With PBEsol, we obtain for In2AlP2As (#164) a ΔH_f of -0.13 eV per atom. Calculations on Bi3S3O2 (#139) (uniaxial [100] strain of +3%) with r2SCAN+D3(BJ) (remark: without LO-TO splitting) yield a highest phonon wavenumber at q = 0 (without LO–TO splitting) of 528 cm-1.